| crystal | case | functional | remark | result |
|---|---|---|---|---|
| 4H-silicon carbide | zinc incorporated on the silicon sublattice, Si(h) site, total magnetization 1 μ_B (q = -1) and 0 μ_B (q = -2) | DD-r2SCAN | such values missed their lab check | structural relaxation energy of the q = -1 state from the atomic positions of the q = -2 state 0.35 eV; mean number of phonons emitted (Huang–Rhys factor) on relaxing in charge state -1 from the charge -2 geometry 6.6; effective harmonic phonon energy of the q = -1 potential energy curve in the -1/-2 configuration coordinate diagram 45 meV; structural relaxation energy of the q = -2 state from the atomic positions of the q = -1 state 0.43 eV; mean number of phonons emitted (Huang–Rhys factor) on relaxing in charge state -2 from the charge -1 geometry 7.2; effective harmonic phonon energy of the q = -2 potential energy curve in the -1/-2 configuration coordinate diagram 53 meV |
| anatase-phase TiO$_2$ (space group I41/amd) with 1.56% of the Ti atoms replaced by Ge (4.6×10²⁰ cm⁻³) | regularly spaced neutral dopants, constrained to the pristine r2SCAN cell, no SO coupling | TASK on r2SCAN geometries | not checked against measurements | ratio of doped to pristine conduction band velocity where E$_F$ would lie with one electron per dopant, corrected for the array's zone folding 0.98; unfolded conduction band (CB) weight at the Fermi level for an electron density equal to the dopant density 97 %; site-projected CB weight on Ge (at the filling level for 1 electron/dopant) 0.0 %; projection of the pristine host conduction band onto the atom the dopant replaces, at the Fermi energy assuming one electron per dopant 1.5 % |